{"compound": "MoCl3 (molybdenum trichloride)", "space_group": "Pm-3m, #221", "method": "MS-PBEl", "589 nm reflectivity [%]": 3.725, "589 nm refractive index": 0.713, "absorption index k at 589 nm": 0.167, "193 nm refractive index": 1.361, "absorption index k at 193 nm": 1.295}
{"compound": "TiCo7", "space_group": "P-6m2", "method": "r²SCAN", "remark": "doubtful", "polycrystalline shear wave velocity [km s⁻¹]": 1.901, "Debye temperature from elastic wave velocities [K]": 288.0}